Calculated properties

According to r2SCAN, CmCuZnP2 (space group P3m1) has a spectral reflectance R(λ) at 450 nm of 44 %, a spectral reflectance R(λ) at 550 nm of 41 %, a spectral reflectance R(λ) at 633 nm of 44 % and a spectral reflectance R(λ) at 650 nm of 44 %.

According to r²SCAN shifted to the HSE06 gap, K4ZnO3 (space group P-1) has a real part of the refractive index at 589 nm with the electric field 43° off the b axis of 1.71, a refractive index for 589 nm light polarised at an angle of 31° to the a-axis of 1.76 and a refractive index at 589 nm at 36° to the c axis of 1.77.

At the r²SCAN+rVV10 level, C12H12F4O8Zn (space group P-1) shows an average net Bader charge per Zn atom of 1.42 e, an average net Bader charge per H atom of 0.25 e, an average net Bader charge per C atom of 0.67 e, an average net Bader charge per O atom of -1.22 e and an average net Bader charge per F atom of -0.68 e.

According to r2SCAN, MgZnMo2N4 (space group P-3m1) has an in-plane (ab) electron effective mass of 1.1 m_0 and an electron effective mass along the c axis of 0.47 m_0.

At the r²SCAN + SOC level, Ge1 S2 Se2 Sr2 (space group P2₁/m) shows a r2SCAN+SOC band gap of 2.02 eV.

At the r²SCAN+rVV10 shifted to the HSE06 gap level, hafnium chloronitride (HfNCl) (space group R3̄m) shows an ordinary refractive index at 589 nm of 2.34 and a refractive index nc at 589 nm of 2.24.

At the r2SCAN level, La2Te4O11 (space group C2/c) shows a 5d-projected electron count per La site in the occupied bands of 1.1, a centroid of the occupied La 5d PDOS (E_VBM = 0) of -3.05 eV, a 4f-projected electron count per La site in the occupied bands of 0.2, a centroid of the occupied La 4f PDOS (E_VBM = 0) of -2.02 eV, a 5s-projected electron count per Te site in the occupied bands of 1.3 and a centroid of the occupied Te 5s PDOS (E_VBM = 0) of -8.00 eV.

At the r²SCAN+rVV10 level, tetragonal dipotassium hexachlororhenate (space group P4/mnc) shows an ab-plane hole mass of 1.4 m_0.

At the r2SCAN level, V4WRh5 (space group Pmmm) shows a ΔEf of -0.34 eV per atom.

According to r2SCAN, Bi2 Li1 S6 Ta1 (space group R3) has a magnitude of the Ta quadrupole coupling constant of 444 MHz and a highest pure quadrupole resonance frequency of tantalum of 95.1 MHz.

At the r²SCAN+rVV10 level, La3 P2 S1 (space group P3̄m1) shows an electric field gradient Vzz at P of 0.49 ×10²¹ V/m², a quadrupole asymmetry parameter for phosphorus of 0.00, an electric field gradient Vzz at S of -0.90 ×10²¹ V/m², a quadrupole asymmetry parameter for sulfur of 0.00, a magnitude of the S quadrupole coupling constant of 1.52 MHz and a highest pure quadrupole resonance frequency of sulfur of 0.758 MHz.

According to r²SCAN+rVV10, Fr1 Li3 Te2 (space group C2/m) has a calculated minimum direct band gap of 2.88 eV, a bandgap calculated with spin–orbit coupling (SOC) of 2.67 eV and a calculated minimum direct band gap with spin-orbit coupling of 2.67 eV.

According to r²SCAN+rVV10, K1 Pa1 Pd1 Se3 (space group Cmcm) has an average net Bader charge per K atom of 0.82 e, an average net Bader charge per Pd atom of -0.19 e, an average net Bader charge per Pa atom of 2.08 e and an average net Bader charge per Se atom of -0.90 e.

Experiment gives Pt3Si (C2/m) a density of 17.56 g/cm³ (α, low-temperature, GePt3 type). According to r2SCAN, monoclinic Pt₃Si has a shear modulus G of 63.1 GPa, a Young's modulus of 173 GPa, a Poisson coefficient of 0.37, a density of 17.1 g/cm^3, a B of 217 GPa and an elastic anisotropy index Aᵁ of 0.35.

At the r2SCAN level, Hf1 Pt6 Zn5 (space group Cmmm) shows a density of states at the Fermi energy including spin-orbit interaction of 0.20 per eV per atom and a cohesion energy calculated with SO coupling of 4.41 eV per atom.

At the r2SCAN level, CaMg2Co9 (space group R-3m) shows a shortest Co–Co bond length of 2.40 Å, a minimum magnesium–cobalt bond distance d_min of 2.81 Å and a minimum calcium–cobalt bond distance d_min of 2.84 Å.